First-principles data

At the PBEsol level, the band of the O-H stretch of OH bonded to two Al (the higher in wavenumber of 2 such; 3 modes per cell) at the reacting site before the step O-H* + HfI4 → O-HfI3* + HI on hydroxylated α-Al2O3(0001) with a bridging OH density of 15.3 nm⁻² (1.4 nm² cell) (remark: such values missed their lab check in r2SCAN+rVV10) shows an intensity-weighted band center in the harmonic approximation of 3757 cm⁻¹.